Task: estimate the ωB97M-V/C-PCM//B3LYP-D4 result for the attack of aqueous HBr that severs the Zn–O bond of Zn(OH)(H2O)2–OZn(OH)(H2O)2 (a molecular model of indium, gallium, zinc or tin oxides such as IGZO or ITO) (microsolvated by 3 additional waters, etchant at 1 mol L⁻¹ with its components already associated, alternative to the lowest-energy path found, new group first adds to the metal) (remark: this method missed its lab check; rough, as a constrained structure stands in for a saddle; the metal has fewer neighbors than in many solids, so may react far more easily than its film; the metal may hold too few waters; ωB97M-V's barriers on metals are below measured ones; forms with a further bridge, which can be much lower, were left out).
Answer: Gibbs energy barrier at 25 °C (largest rise from the reactants or any minimum reached first) 55.8 kJ/mol